First-principles data

Within DFT (r2SCAN), an O atom (bonded to 3 In; 3.35 Å from the defect) at an O vacancy holding two H (charge 0; as two H on metals; the missing O was bonded to 4 In; nearest metals In at 1.7 Å, In at 2.4 Å, In at 2.4 Å, In at 2.8 Å and Zn at 3.7 Å) in amorphous In-Zn-O with In:Zn = 2:1 (remark: not checked against measurements; a learned potential made the glass; includes a lasting rearrangement of the glass; with the core hole its sign may differ) is found to have an O 1s BE shift (initial state only) vs. mean O BE of the defect-free film of 0.14 eV and an O 1s binding energy shift without final-state effects, relative to the same atom in the absence of the defect of 0.41 eV. gaseous SiF3(hmds) (name: (bis(trimethylsilyl)amino)trifluorosilane) was studied in ωB97M-V//ωB97X-D3(BJ) (remark: not checked against measurements; the ion is at best metastable), where its anion vertical detachment energy equals 2.09 eV. a cluster of 2 Co atoms on α-cristobalite SiO2(101) terminated by 2.4 OSi(CH3)3 and 2.4 OH groups per square nanometer (not reacted with the substrate) was studied in HSE06+D3(BJ)//r2SCAN+rVV10 (remark: the same calculation in r2SCAN+rVV10 missed its lab check; an atom lies within the surface; may include a change of the surface itself; rests on an intact structure that is metastable against reacting with the surface), where its ΔE(upright or heaped − flat-lying) equals 0.07 eV. The band of the antisymmetric C-H stretch of CH3 bonded to C (7 modes per cell) at the reacting site after the step Hf(NEtMe)4 → Hf(NEtMe)3* + NEtMe* on bare buckled-dimer Ge(100)-p(2×2) surface (1.3 nm² supercell) was studied in rev-vdW-DF2 (remark: not checked against measurements; the product may have lower forms), where its IR band intensity per simulation cell (electric field along the surface normal) equals 26 km/mol. Within DFT (PBEsol), ZrO2 (polar orthorhombic Pca2₁) doped with Pr on 12.5% of the cation sublattice and charge-balanced by vacancies on 3.12% of O sites (relaxed lattice parameters and positions (zero stress), one Zr28Pr4O62 SQS, no configurational averaging) (remark: not checked against measurements; the polar phase is strongly distorted) is found to have an average high-frequency dielectric constant ε_∞ of 5.37. Within r2SCAN+rVV10, the band of the rock of CH3 bonded to N (the highest in wavenumber of 3 such; one mode per cell) at the reacting site after the step SiMe3(NMe2) → SiMe3* + NMe2* on adsorbate-free monoclinic ZrO2(-111) (1.3 nm² supercell) (remark: the product may have lower forms) is found to have a contrib. of named motion to band of 78 %. An N atom (in C6H19AlN3; bonded to 2 C and Al) of reacted Al(NMe2)3 (turned into C6H19AlN3 (with H from the slab, on Hf and O)) on a-HfO2 with OH coverage of 6.7 nm⁻² (coverage = 0.84/nm2) was studied in PBEsol ΔSCF on r2SCAN+rVV10 geometries (remark: its lab check passed, but had no case like this; one small patch, and a learned potential made the glass; other products may be lower), where its N 1s core-level binding energy (CLBE, from the surface's pre-adsorption vacuum level, aligned to one measured peak) equals 403.30 eV. SiCl2* on CsCl-structured RuSi(110), Ru/Si-terminated, precovered with 14.4 Si nm⁻² (0.97 nm² surface supercell) was studied in r2SCAN+rVV10//rev-vdW-DF2 (remark: the same calculation in rev-vdW-DF2 missed its lab check on clean surfaces; the surface itself rearranges), where its E_ads (negative if bound) equals -2.08 eV and its coverage-induced change in adsorption energy from the clean surface (positive if weaker) equals 0.80 eV. A Zn atom (bonded to 4 O; 3.67 Å from the defect) at an O vacancy with one H 2.2 Å away (charge -1; as H on metal; the missing O was bonded to 1 In and 3 Zn; the metals nearest to the vacant site are Zn at 1.5 Å, In at 1.9 Å, Zn at 2.4 Å, Zn at 2.5 Å and Zn at 3.7 Å) in amorphous phase of In-Ga-Zn-O with 2:1:2 cation stoichiometry was studied in LAK on r2SCAN geometries (remark: such values missed their lab check; a learned potential made the glass; metals trap two of the electrons, and in HSE06 such forms are almost never as stable as charge +1), where its zinc-67 quadrupolar coupling C_Q equals -22.7 MHz. Migration of the oxygen interstitial in zirconium disilicide (ZrSi2) (Cmcm) was studied in DFT (r2SCAN) (remark: not checked against measurements; an unconverged hop may be higher), where its E_m (3D diffusion, without ZPE) equals 1.42 eV and its E_m (3D diffusion, with ZPE) equals 1.40 eV. Within r2SCAN ΔSCF, a Ga atom (neighbours O at 1.83, 1.94, 2.03 and 2.06 Å; H at 1.62 Å; nearest metal Ga at 3.06 Å; 1.62 Å from the defect) at an O vacancy holding two H (charge 0; as two H on metals; the missing O was bonded to 3 Ga; nearest metals Ga at 1.6 Å, Ga at 2.0 Å, Ga at 2.1 Å, Ga at 3.0 Å and Ga at 3.6 Å) in Ga2O3 in the amorphous state (remark: not checked against measurements; a learned potential made the glass) is found to have a Ga 2p XPS binding energy shift vs. the mean over Ga atoms in the defect-free film of -0.21 eV. Within DFT (r2SCAN), an O atom (bonded to 3 In and 1 Ga; 3.77 Å from the defect) at an O vacancy holding two H (charge 0; as two H on metals; the missing O was bonded to 3 In; nearest metals In at 1.9 Å, In at 2.1 Å, In at 2.3 Å, In at 3.1 Å and Ga at 3.4 Å) in amorphous phase of In-Ga-Zn-O with 2:1:1 cation stoichiometry (remark: not checked against measurements; a learned potential made the glass; with the core hole its sign may differ) is found to have an O 1s BE shift (initial state only) vs. mean O BE of the defect-free film of 0.39 eV and an O 1s binding energy shift without final-state effects, relative to the same atom in the absence of the defect of -0.08 eV. Within DFT (PBEsol), the band of the Si-H stretch of SiH bonded to three Si (4 modes per cell) at the reacting site after the step SiCl4(g) → SiCl3* + Cl* (at two bonded surface atoms (bare Si and bare Si)) on otherwise H-covered Si(110) (1.3 nm² cell) (remark: the product may have lower forms) is found to have an intensity-weighted mean harmonic frequency of 2118 1/cm. The V_Al–B complex in TiAlN2 (I4_1/amd) (B coordinated to 3 N, one Ti atom shifted from its own site onto the Al sublattice) was studied in DFT (r2SCAN) (remark: rough, from a coarse k-mesh), where its Ω_rel equals 1.2 Å³. Within r2SCAN on HSE06 geometries, a defect pair of a cadmium-on-gallium substitution and a calcium-on-gallium substitution in hexagonal gallium mononitride (charge +1, spin 3/2, about C1 symmetry, nucleus: Cd with 4 N at 2.12 to 2.17 Å, part of the defect, 4.01 Å from the atom with the most spin) (remark: a state with opposed spins is lower; the ground state is unsure; the isotropic part lacks core polarization) is found to have a ¹¹¹Cd isotropic hyperfine coupling constant of 160 MHz and an anisotropic ¹¹¹Cd hyperfine coupling constant b (A∥ = a + 2b) of -4.18 MHz. Within DFT (r2SCAN), an O atom (bonded to 1 In and 2 Ga; 2.70 Å from the defect) at interstitial H (charge -1; as H on metal; nearest metals Ga at 1.6 Å, Ga at 2.9 Å, In at 3.0 Å, Zn at 3.5 Å and Ga at 3.5 Å) in amorphous phase of In-Ga-Zn-O with 3:2:1 cation stoichiometry (remark: not checked against measurements; a learned potential made the glass; usually not the lowest form at this charge; without the cell's charged background, about 0.2 eV higher per unit of positive charge; with the core hole its sign may differ) is found to have an O 1s BE shift (initial state only) vs. mean O BE of the defect-free film of 0.00 eV and an O 1s binding energy shift without final-state effects, relative to the same atom in the absence of the defect of -0.17 eV. the reaction SiHCl3* → SiCl3* + H* on Si-terminated TaSi2(10-12) precovered with 15.7 F per nm² (1.53 nm² cell) was studied in harmonic transition-state theory on RPBE//rev-vdW-DF2 (remark: the surface itself rearranges; the layer rearranges into a lower form than its reference; the layer has a lower arrangement that the search missed; counts from the reactant's rearranged layer; the top may be too high, as its layer is in a higher form than the reactant's; the search may have missed a lower arrangement of the layer; may include a further rebuilding of the surface; may be too fast, as any rise to the separated fragments isn't counted; the reactant is unbound in this method, so this means little), where its log10 k_fwd (s⁻¹) at 200 °C equals -13.6, its log10 k_fwd (s⁻¹) at 300 °C equals -9.0 and its log10 k_fwd (s⁻¹) at 400 °C equals -5.8. Within r2SCAN with a full core hole, an O atom (neighbours Ga at 1.84 Å (which has 4 O), Ga at 1.86 Å (4 O), Zn at 1.95 Å (4 O)) in amorphous Ga-Zn oxide (Ga:Zn = 1:1) (defect-free, quenched sample 8, rearranged to a lower form, 1 eV broadening, energy scale calibrated to ZnO's measured peak) (remark: such values missed their lab check; a learned potential made the glass) is found to have an O K-edge absorption onset at a cross section of 0.25 Mb of 532.70 eV, an O K-edge XAS centroid (528–548 eV) of 538.66 eV, an O K-edge XANES peak energy (peak 1 of 3) of 535.3 eV, an O K-edge XAS peak position (peak 2 of 3) of 537.7 eV and an O K-edge photoabsorption peak location (no. 3 of 3) of 546.9 eV. Within LAK on r2SCAN geometries, an In atom (with a share of the trapped electrons; neighbours O at 2.07, 2.10 and 2.19 Å; nearest metal In at 2.92 Å; 1.41 Å from the defect) at an O vacancy (charge 0; the missing O was bonded to 4 In; nearest metals In at 1.4 Å, In at 2.0 Å, In at 2.4 Å, In at 2.5 Å and Zn at 3.3 Å) in amorphous In-Zn oxide (In:Zn = 1:1) (remark: such values missed their lab check, which had only other elements; a learned potential made the glass) is found to have a ¹¹⁵In C_Q of -225 MHz and an EFG tensor asymmetry of 0.71. Within DFT (r2SCAN), the recoil ejection of N from the surface of bare β-Mo2N(001) (kick along the outward normal to the N atom, which has 5 N-Mo bonds to the surface and is outermost, 1.44 nm² cell at 0 K) (remark: not checked against measurements) is found to have an E_removal (neutral N to infinite separation, unrelaxed) of 8.26 eV. the reaction AlI2* + CuCl* → AlClI2* + Cu* on Al/Cu-terminated θ-CuAl2(101) was studied in harmonic transition-state theory on rev-vdW-DF2 (remark: this method missed its lab check on barriers; the saddle is only one stage's, and another may be higher; DFT didn't follow the whole path), where its log10 of the forward rate constant in s⁻¹ at 200 °C, per site at unit coverages equals 12.1, its log10 of the forward rate constant in s⁻¹ at 300 °C, per site at unit coverages equals 12.2, its log10 of the forward rate constant in s⁻¹ at 400 °C, per site at unit coverages equals 12.2 and its log10(k_rev/s⁻¹) at 300 °C, per site at unit coverages equals 9.7. Within DFT (r2SCAN), an O atom (bonded to 1 In and 2 Zn; 3.22 Å from the defect) at an O vacancy (charge 0; the missing O was bonded to 1 In and 3 Zn; nearest metals Zn at 1.3 Å, Zn at 1.5 Å, Zn at 2.1 Å, In at 2.6 Å and In at 3.4 Å) in amorphous In-Zn oxide (In:Zn = 1:5) (remark: not checked against measurements; a learned potential made the glass; includes a lasting rearrangement of the glass; with the core hole its sign may differ) is found to have an O 1s BE shift (initial state only) vs. mean O BE of the defect-free film of -0.18 eV and an O 1s binding energy shift without final-state effects, relative to the same atom in the absence of the defect of -0.19 eV. Within r2SCAN on HSE06 geometries, a defect pair of a vacancy on the germanium sublattice and a hafnium-on-germanium substitution in α-quartz germanium oxide (P3_121) (defect charge -1, electron spin 1/2, point symmetry ~C1) is found to have a combined contribution of all germanium atoms to the net spin magnetisation of 0.00 electrons, a combined contribution of all hafnium atoms to the net spin magnetisation of 0.00 electrons and a combined contribution of all oxygen atoms to the net spin magnetisation of 1.01 electrons. Sn on Se's site in rhombohedral Bi2Se3 (R-3m) (on the 6c site with 3 Bi neighbours at a mean 2.85 Å) was studied in r2SCAN+rVV10 with HSE06 band edges (remark: spin-orbit coupling matters here, and is left out; this method missed its lab check), where its charge-state transition level (+4/+3) referenced to the VBM equals 0.49 eV, its charge-state transition level (+4/+3) under the CBM equals 0.32 eV, its charge-state transition level (0/−1) referenced to the VBM equals 0.67 eV and its charge-state transition level (0/−1) under the CBM equals 0.14 eV. Within hybrid DFT (HSE06), a cerium-on-indium substitution in InAl7N8 (Cm) (alloy with an ordered atomic arrangement) is found to have a nearest-neighbor Ce-N distance (charge state +1) of 2.13 angstrom, a Ce displacement from the ideal lattice site, charge state +1 of 0.05 angstrom, a nearest-neighbor Ce-N distance (charge state 0) of 2.21 angstrom and a Ce displacement from the ideal lattice site, charge state 0 of 0.02 angstrom. Within PBE0-D3(BJ)/SMD//B3LYP-D4, the oxidation by aqueous H2SO5 of the Si-Si bond at a (100)-like SiF2-Si edge site of the H-terminated Si10 cage model of silicon (+3 explicit H2O, [preassociated etchant] = 1 M, stepwise oxidation) (remark: this method missed its lab check) is found to have a Δ‡G at 25 °C (greatest increase from the reactants or any preceding local minimum) of 78.1 kJ/mol and a log10(k_Eyring/s⁻¹) per bond at 25 °C with 1 mol/L pre-associated etchant of -0.9. Within ωB97M-V//ωB97X-D3(BJ), the gas-phase dissociation PMe2(tBu)⁺ → PMe2 + tBu⁺ (remark: not checked against measurements) is found to have an energy change on dissociation at 0 K of 1.90 eV. Within optB86b-vdW on r2SCAN geometries, Mg on V's site in V2AlC (P63/mmc) (remark: not checked against measurements) is found to have a defect formation energy of dissolved Mg, chemical potentials fixed by bulk Mg and bulk V of 2.09 eV. Within DFT (r2SCAN), Hf0.5Zr0.5O2:(Ga,P) in the polar Pca2₁ phase, on 3.12% and 3.12% of cation sites respectively (relaxed lattice parameters and positions (zero stress), one Hf15Zr15GaPO64 SQS, no configurational averaging) (remark: not checked against measurements) is found to have a lattice parameter a of 5.286 angstrom, a lattice constant b of 5.047 angstrom and a c lattice parameter of 5.078 angstrom. Within hybrid DFT (HSE06), diffusion of the Cl_{O}-V_{O} complex in rhombohedral perovskite lanthanum aluminum oxide (path: the lowest for long-range travel, charge +3) (remark: the pair may not be bound; an unconfirmed saddle; not checked against measurements) is found to have an activation energy for migration of 1.04 eV. A Hf atom (bonded to 6 O at 1.99 to 2.23 Å; 5.5 Å from the defect's centre; 1.0 Å into the amorphous HfO2 from the interface) at a Ga vacancy with added 2 H (charge -1; 4.0 Å into the amorphous InGaZnO4 from the interface) in a stack of bilayer of a-HfO2 on top of a-InGaZnO4 was studied in hybrid DFT (HSE06) (remark: one small model of the interface; includes a wider rearrangement of the stack; the passivant doesn't stay bonded at the defect), where its IAO partial charge on Hf in the ground state equals 1.54 e. Within harmonic transition-state theory on RPBE//rev-vdW-DF2, Al(dmap)Cl2* → AlCl2* + dmap* on the Al-terminated NiAl(100) surface (dmap: 1-dimethylamino-2-propoxide) (remark: only an estimate, as no saddle converged; further bonds break past the saddle) is found to have a log10 k_fwd (s⁻¹) at 200 °C of 2.4, a log10 k_fwd (s⁻¹) at 300 °C of 4.5, a log10 k_fwd (s⁻¹) at 400 °C of 6.0, a log10(k_rev/s⁻¹) at 300 °C, per site at unit coverages of 4.0 and a reactive sticking coefficient at 300 °C (log10) of -5.7.